monocation [Mn(C4H4O6)(H2O)4]⁺ in water solution, octahedral, quintet, ligand bound by 1 alcohol O and 1 carboxyl O, protonated at alcohol O and carboxyl O; ligand, in any protonation state: L-tartrate; B3LYP-D4/C-PCM with no outer waters; Mn–O bond length to the ligand's alcohol group 1.815 Å; Mn–O(carboxyl) bond length 1.923 Å; shortest Mn–O(aqua) bond length 2.030 Å; largest Mn–O_w bond distance 2.251 Å
In-Ga-O in the amorphous phase (In:Ga at. ratio 1:1), O atom (bonded to 3 In; to 3 In and 1 Ga without the defect; 2.32 Å from the defect) at an O vacancy with one H 3.0 Å away (charge +1; as H on metal; the missing O was bonded to 2 In and 2 Ga; the metals nearest to the vacant site are In at 2.2 Å, Ga at 2.4 Å, Ga at 2.4 Å, In at 2.8 Å and Ga at 3.4 Å); LAK on r²SCAN geometries (remark: such values missed their lab check; a learned potential made the glass; the sign means little, as η is near 1); NQCC C_Q for ¹⁷O 4.34 MHz
gas-phase ion-pair formation e⁻ + V(NtBu)Br3 → V(NtBu)Br2⁺ + Br⁻ + e⁻; r²SCAN-D4//ωB97X-D3(BJ) (remark: not checked against measurements); thermochemical threshold at 0 K 7.97 eV
CH3CHCH2 adsorbed on Si/Ti-terminated C54-TiSi2(131) (axes a < b < c); optB88-vdW//rev-vdW-DF2 (remark: the same calculation in rev-vdW-DF2 missed its lab check); energy of adsorption (negative = exothermic) -1.27 eV; E_form using CH4 gas and H2 gas as references 1.53 eV
bilayer of GaSe-type In2SSe (S-In-In-Se from the bottom) in AbbA CbbC stacking, site order: bottom to top, uppercase = anion; LDA (remark: not checked against measurements); valence band edge referenced to the upper vacuum level -5.797 eV; conduction band minimum relative to the top vacuum level -4.652 eV
wurtzite aluminum nitride, Si_Al, charge -1, Cs symmetry, atom: the defect's Si, with 3 N and 2 Al as neighbours; HSE06 at r²SCAN's lattice; ω_E (stiffest axis, all other atoms clamped) 543 cm-1
Ge(100)-(2×1), with one H on each dimer atom, etch step (*Ge)2GeF2 + HF(g) + HF(g) → (*Ge)GeF3 + *GeH + HF(g) (HF breaking the Ge-Ge back bond, with a second HF as the proton's relay; once the site has reacted with 1 HF), 1.28 nm² cell; RPBE//r²SCAN+rVV10 (remark: r2SCAN+rVV10 missed its lab check on barriers; a lower path may exist); E_act (adsorbed reactants → TS) 2.19 eV; relative TS energy (separated reactants = 0) 1.88 eV; E(TS) − E(adsorbed products) 1.69 eV
the reaction acac* → CH3CCHC(CH3)O* + O* on Al/Ru-terminated RuAl(110), acac: acetylacetonate; rev-vdW-DF2 (remark: this method missed its lab check); E_a from the adsorbed reactant 0.51 eV
CdF2(111) surface, reaction Cd* + 2 F* + HBr(g) → Cd vacancy + CdFBr(g) + HF(g) at a top Cd atom (originally bonded to 7 F), 1.50 nm^2 surface supercell; r²SCAN+rVV10 (remark: this method missed its lab check on which materials etch); energy change of the overall reaction per etched atom 3.69 eV
AlCl3 on Al/Co-terminated CoAl(110) with 17.6 preadsorbed Co atoms per nm², cell cross-section 0.91 nm^2; r²SCAN+rVV10//rev-vdW-DF2 (remark: the same calculation in rev-vdW-DF2 missed its lab check on clean surfaces; the energy of spin polarization is rev-vdW-DF2's; an adsorbed state may be short-lived; it may split as it lands; the slab's lower magnetic state isn't used); energy of adsorption (negative = exothermic) -2.77 eV
zinc-blende SiGe (F-43m, No. 216), Hg_Si, an ordered alloy, charge -1, spin 1/2, about Cs symmetry, nucleus: Si with 4 Ge at 2.38 to 2.41 Å, 6.2 Å from the atom with the most spin; HSE06 (remark: sensitive to the k-mesh); Voronoi spin population of the atom 0.022 electrons; s contribution to the site's PAW-sphere spin magnetisation 0.001 electrons; atomic p spin population ρ_p (PAW sphere) 0.009 electrons; N_d↑ − N_d↓ in the atom's PAW sphere 0.001 electrons
clean β2(2×4) reconstruction of InAs(001), reaction GaCl3(g) → GaCl2* + Cl* (dissociative adsorption; GaCl2 goes to the As atom and Cl to the In atom) at a threefold atom at the trench's edge and the dimer atom that it bears (bare In and bare As), periodic surface cell, 2.96 nm²; RPBE//r²SCAN+rVV10 (remark: r2SCAN+rVV10 missed its lab check on barriers; a lower path may exist); barrier height referenced to the adsorbed state 0.63 eV; saddle-point energy relative to the separated reactants -0.12 eV; reverse barrier 0.06 eV
gaseous AsFBr2, name: dibromofluoroarsine; binary-encounter-Bethe (BEB) theory on Hartree-Fock orbitals with an ωB97M-V threshold (remark: this method missed its lab check); maximum total electron-impact ionization cross section 11.5 Å²
silicon-I, Cl_i, charge 0, spin 1/2, about C2 symmetry, nucleus: Si with 4 Si at 2.30 to 2.38 Å, 2.37 Å from the atom with the most spin, mean of 2 alike; DD-PBE0 on HSE06 geometries (remark: the cell is far too small for this state; sensitive to the k-mesh); Voronoi spin population of the atom 0.019 electrons
Ga7AlAs8 (F-43m, No. 216), Gd_Ga, ordered alloy, site 24g, 4 × As at ⟨d⟩ = 2.46 Å, μ_i = μ_i(elemental) for every species; rev-vdW-DF2 with HSE06 band edges (remark: the guest's 4f shell is frozen; not checked against measurements); midgap formation energy 0.08 eV; favored charge state for the Fermi level at the gap center 0.00 e
Ir(111)-supported Sb5 cluster, most stable isomer not lying flat on the surface; r²SCAN+rVV10; min. d(Sb–Sb), intracluster 2.74 Å; shortest distance to a surface Ir atom 2.58 Å; overall charge state of the cluster from Bader charge analysis 1.89 e; total Hirshfeld spin moment of the cluster 0.0 μ_B; metal–support adhesion energy of the whole cluster, with the free cluster held in its adsorbed shape (positive if bound) 14.12 eV